Computed values

Mo7Co [Im-3m] by PET-OMat-S (machine-learned potential) => ΔE<sub>f</sub> 0.10 eV atom⁻¹